- InGaZnO4 in a low-density amorphous state at 5.53 g/cm³, Zn atom (bonded to 4 O; 3.34 Å from the defect) at an O vacancy holding one H (charge +1; as H on metal; the missing O was bonded to 1 Ga and 2 Zn; nearest metals Ga at 1.7 Å, Zn at 1.8 Å, Zn at 2.4 Å, Zn at 3.3 Å and Zn at 3.4 Å): r²SCAN (remark: not checked against measurements; a learned potential made the glass; without the cell's charged background, about 0.2 eV higher per unit of positive charge; with the core hole its sign may differ) initial-state chemical shift of the Zn 1s binding energy from its mean in the defect-free film 0.46 eV, Zn 1s binding energy shift in the initial-state approximation, relative to the same atom without the defect 0.51 eV